First-principles data

Formula, Case, Method, Remark, Result
OH-functionalized amorphous SiO2 at 4.1 OH/nm², "etch step (*O)2SiF2 + H2O(g) + H2O(g) → (*O)SiF2(OH) + *OH + H2O(g) (H2O breaking the Si-O back bond, with a second H2O as the proton's relay; once the site has reacted with 1 HF), at the Si that starts bonded to F at 1.57, F at 1.58, O at 1.60 and O at 1.61 Å, whose 1.61 Å bond breaks, 1.45 nm² cell", r2SCAN+rVV10, "one patch of a glass that a learned potential made; one site of one small amorphous model; the surface is metastable, as it has a lower form; charges from the smooth valence density", Bader charge of the reacting Si atom at the transition state 3.28 e
amorphous Si3N4 with 4.3 NH2 and 4.3 NH per nm², "reaction Mo(CO)6 → MoC6O6(NH2)* (in which the surface's Si-N bond parts, with what it took from the surface in brackets) at a full inhibitor layer of methanesulfonic acid (bound by MeSO3H + NH2* → CH3SO3* + NH3; 3.4 per nm²), 1.16 nm² cell", r2SCAN+rVV10, an unconfirmed saddle; one patch of a glass that a learned potential made; the slab has a lower form, Bader charge of the reacting Si atom at the transition state 3.18 e; Bader charge of the reacting N atom at the transition state -1.73 e; Bader charge of the reacting C atom at the transition state 0.95 e; Bader charge of the reacting O atom at the transition state -1.28 e